{"compound": "(010) Al₄AuPdY₂ surface", "space_group": "Amm2", "system": "t_film = 6.5 Å", "method": "SCAN+rVV10", "remark": "doubtful: it includes the strain energy of another functional's geometry", "surface energy σ [J/m^2]": 1.8}
{"compound": "Mg2In5Bi", "space_group": "Pbam", "system": "(100) surface, 16.9 Å film", "method": "HSE06", "remark": "doubtful: it includes the strain energy of another functional's geometry", "surface energy σ [J/m^2]": 0.4}
{"compound": "(110) AlPd₂Zr₂Sb surface", "space_group": "I-42d", "system": "t_film = 4.4 Å", "method": "HISS+SOC", "remark": "doubtful: it includes the strain energy of another functional's geometry", "surface energy σ [J/m^2]": 1.8}
{"compound": "(001) Sn₂Ni₈Sb surface", "space_group": "Immm", "system": "t_film = 10.9 Å", "method": "r2SCAN", "surface energy σ [J/m^2]": 2.0}
{"compound": "(001) NiTaB surface", "space_group": "Cmcm", "system": "t_film = 7.6 Å", "method": "PBEsol", "surface energy σ [J/m^2]": 3.5}
{"compound": "(110) Co₄IrFe surface", "space_group": "Pmmm", "system": "t_film = 6.2 Å", "method": "r2SCAN", "remark": "not the ground state; doubtful: it includes the strain energy of another functional's geometry", "surface energy σ [J/m^2]": 2.1}
{"compound": "(001) RhScAs surface", "space_group": "Pnma", "system": "t_film = 11.2 Å", "method": "SG4", "remark": "doubtful: it includes the strain energy of another functional's geometry", "surface energy σ [J/m^2]": 1.9}
{"compound": "Hf2Al", "space_group": "I4/mcm", "system": "(100) surface, 16.9 Å film", "method": "r²SCAN+rVV10+SOC", "remark": "doubtful: it includes the strain energy of another functional's geometry", "surface energy σ [J/m^2]": 2.4}